Compound; Symmetry; Method; Result
AcTi₄S₈; R-3m, rhombohedral; r2SCAN; "magnetisation 0.003 T; spin polarisation at Fermi level 13 %"
BaVSe₂S; Amm2, orthorhombic; r2SCAN; "magnetisation 0.096 T; spin polarisation at Fermi level 93 %"
Cs₃Y₃USe₈; R-3m, rhombohedral; r2SCAN+rVV10; magnetisation 0.046 T
KNp₄O₁₂; Im-3m, cubic; r2SCAN; magnetisation 0.041 T
TiV₆Cr₂; C2/m, monoclinic; r2SCAN; "magnetisation 0.18 T; spin polarisation at Fermi level 4 %"
FeRh₂B; Pnma, orthorhombic; r2SCAN; "magnetisation 1.05 T; spin polarisation at Fermi level -45 %"
Tl₂AgCeCl₆; P2₁/c, monoclinic; r2SCAN+U; magnetisation 0.039 T
Hf3CuZn3; Imm2; r2SCAN; "magnetisation 0.044 T; spin polarisation at Fermi level -2 %"